Formula & System & Functional & Remark & Free energy of the product complex with respect to the isolated reactants at 25 °C [kJ mol⁻¹] \\
\hline
hydrolysis by H2O(l) of the Si–N linkage in hydrogen-rich nitride or polysilazane modeled as the SiH$_{2}$(NH$_{2}$)-NHSiH$_{3}$ cluster & pure water, 3 explicit water molecules added, via the associative pathway & PBE0-D3(BJ)/SMD//B3LYP-D4 & this method missed its lab check & -35.3 \\
Si–Si bond scission by HF$_{2}$⁻ in water for the silicon model cluster Si(SiH$_{3}$)F$_{2}$–SiH$_{3}$ & with 3 extra explicit water molecules and 1 M etchant, via an associative route & PBE0-D3(BJ)/SMD//B3LYP-D4 & this method missed its lab check & -111.6 \\
silicon nitride wet-etch step in which water, aided by H$_{3}$PO$_{4}$, cleaves the Si–N bond of Si(NH$_{2}$)$_{2}$-NH in the ring cluster model Si(NH$_{2}$)$_{2}$NH(SiH$_{2}$NH) in aqueous solution & with 3 extra explicit water molecules and 1 M etchant, via an associative route & LC-ωPBE-D3(BJ)/SMD//B3LYP-D4 & this method missed its lab check & -159.9 \\
aqueous cleavage of the P-O bond of PO(OH)2-OSi(OH)3 (a cluster model of phosphosilicate glass) by HF with H3O⁺ & 3 extra explicit H2O, [preassociated etchant] = 1 M, associative mechanism & LC-ωPBE-D3(BJ)/SMD//B3LYP-D4 & this method missed its lab check & 6.8 \\
Ga(OH)$_{2}$(H$_{2}$O)-OGa(OH)$_{2}$(H$_{2}$O) + 2 HF reaction (aqueous, Ga-O cleavage, Ga$_{2}$O$_{3}$ cluster model) & 3 additional explicit water molecules, 1 M preassociated etchant, incoming ligand binds to the metal first & ωB97M-V/C-PCM//B3LYP-D4 & this method missed its lab check; includes the metal's uptake of water; the metal may hold too few waters; forms with a further bridge, which can be much lower, were left out & -40.8 \\
aqueous reaction Si(OH)$_{3}$-NH$_{2}$ + OH⁻ (Si–N scission, SiN_x cluster model) & 1 further explicit water, etchant at 1 mol/L, associative path & r²SCAN-D4/SMD//B3LYP-D4 & this method missed its lab check; with so few waters the separated reactants lie too high, so the etchant seems too reactive & -70.8 \\
aqueous cleavage of the Ge-N bond of Ge(OH)3-NHGeH3 (a cluster model of germanium oxynitride) by HF2⁻ & with 3 extra explicit water molecules and 1 M etchant, via an associative route & ωB97M-V/C-PCM//B3LYP-D4 & this method missed its lab check & -13.0 \\
aqueous cleavage of the Si-P bond of SiH2(OH)-PH2 (a cluster model of phosphorus-doped silicon) by F⁻ & with 3 extra explicit water molecules and 1 M etchant, via an associative route & PBE0-D3(BJ)/SMD//B3LYP-D4 & this method missed its lab check & -27.3 \\
Si–Si bond scission by HF$_{2}$⁻ in water for the silicon model cluster SiH(OH)$_{2}$–SiH$_{3}$ & with 3 extra explicit water molecules and 1 M etchant, via an associative route & ωB97M-V/SMD//B3LYP-D4 & this method missed its lab check & -114.6 \\
wet-etch step in which HF in water breaks the Si-O bond of the SiO$_{2}$ cluster model Si(OH)$_{3}$-OSi(OH)$_{3}$ & with 3 extra explicit water molecules and 1 M etchant, via an associative route & LC-ωPBE-D3(BJ)/SMD//B3LYP-D4 & this method missed its lab check & 3.9 \\
the aqueous cleavage of the Si-Si bond of Si(SiH3)(OH)2-SiH3 (a cluster model of silicon) by OH⁻ & 3 further explicit waters, etchant at 1 mol/L, associative path & DLPNO-CCSD(T)/CBS//B3LYP-D4 plus ωB97M-V/SMD solvation & this method missed its lab check & -121.6 \\
aqueous cleavage of the Si-O bond of Si(OSi(OH)3)(OH)2-OSi(OH)3 (a cluster model of SiO2) by HF & with 3 extra explicit water molecules and 1 M etchant, via an associative route & ωB97M-V/C-PCM//B3LYP-D4 & this method missed its lab check & -0.5 \\